[DFT (PBEsol)] Cd4CsP3 (R-3m): arithmetic mean of the Voigt and Reuss shear moduli = 23.15 GPa, Hill-averaged Young's modulus = 59.25 GPa, elastic tensor component C11 = 87.11 GPa, elastic tensor component C12 = 37.61 GPa, elastic tensor component C13 = 23.74 GPa, elastic tensor component C33 = 66.54 GPa